compound & theory & remark & activation barrier from the adsorbed reactant [eV] & energy of the transition state relative to the gas-phase reactant [eV] \\
\hline
CH$_{3}$OH* dissociation to CH$_{3}$O* + H* on Si-terminated IrSi(011) (cell axes ordered b < a < c) & r²SCAN+rVV10//rev-vdW-DF2 & the same calculation in rev-vdW-DF2 missed its lab check & 0.19 & -1.00 \\